crystal & system & theory & remark & result \\
\hline
a free-standing (-111) film of 6 cation layers cut from monoclinic (P21/c) ZrO2 & bare, doped with 1 Ce for Zr per 44 Å² cell, dopants in the second cation layer & r²SCAN+rVV10 & not checked against measurements & ⟨ECoN⟩ of Ce 6.7; mean Ce–ligand bond length 2.249 Å; average Bader effective charge of Ce 2.39 e; change in bond vectors far from the dopant atoms (mean) 0.01 Å \\
arsenic-doped 2H-MoTe2 (P63/mmc) at a doping level of 4.1×10²⁰ atoms/cm³ (1.56% Te-site substitution) & bulk layered host at its undoped r2SCAN+rVV10 lattice constants, regularly spaced neutral dopants, without spin-orbit effects & TASK on r²SCAN+rVV10 geometries & the same calculation in HSE06 missed its lab check & calculated Δ(EC − EV) on doping for the host-like band edges -0.065 eV \\
MoF5 + SiCl3 → MoF4 + SiCl3F reaction with all species adsorbed on Si-terminated Mo5Si3(110) & - & RPBE//rev-vdW-DF2 & this method puts whole depositions too far uphill & ΔEr (each adsorbed species calculated separately) -0.17 eV \\
hydroxylated ZnO(10-10) surface of wurtzite with 3.0 terminal OH, 3.0 bridging OH and 3.0 H2O molecules per nm² & O atom (in C2H3O2; bonded to C; accepting 2 H bonds from O) of reacted acetic acid (split into C2H3O2 (on Zn) and H (on O)), adsorbate coverage of 0.75 per nm² & r²SCAN on r²SCAN+rVV10 geometries & other products may be lower & ground-state QTAIM charge of O -1.27 e; Q_Bader of O (final state, incl. core-hole charge) -0.73 e; extra electrons in the adsorbate's Bader volumes with the core hole relative to the ground state (overestimate of charge transfer) 0.20 \\
an O vacancy near the interface of amorphous Al2O3 on amorphous SiO2 & 0.9 Å into the amorphous SiO2 from interface 1, total charge 0, reaction: Si-Si + a free H atom → Si• + H-Si, or a bridge of H & r²SCAN+rVV10 & one path at one site in one model; not checked against measurements & TS energy relative to the neutral site and a gas-phase H atom -0.14 eV; E_fin relative to the isolated neutral site and a free H atom -0.52 eV \\
Sn-substituted Ruddlesden-Popper Sr5Ti4O13 (2 Sn on Ti sites per 2 f.u.) & lowest arrangement found, stress-free, space group Cc, the ideal Ruddlesden-Popper cell's axes a ≤ b & DFT-PBEsol & not checked against measurements & lattice constant a 3.918 Å; unit cell parameter b 3.918 Å; unit-cell edge length c 36.190 Å; formula-unit volume 277.79 Å3; average bond angle at anions shared by neighboring octahedra 169.9 degrees; maximum absolute deviation of the lattice angles α, β, γ from 90° 0.1 degrees \\
alpha-aluminum oxide & Cl–Si defect pair (ClO–SiAl), charge -1, spin 1/2, about C1 symmetry, nucleus: Si with 3 O at 1.84 to 2.03 Å, part of the defect and with the most spin & r²SCAN on HSE06 geometries & - & N↑ − N↓ in the atom's Voronoi cell 0.550 electrons \\
clean Si0.25Ge0.75(001) (2 × 1) & band of the rock of PH2 bonded to Si (one mode per cell) at the reacting site after the step PH3(g) → PH2* + H* (at the two atoms of one dimer (bare Si and bare Si)), computational cell 2.5 nm² in area & rev-vdW-DF2 & the product may have lower forms & ν̃_harm 665 cm-1 \\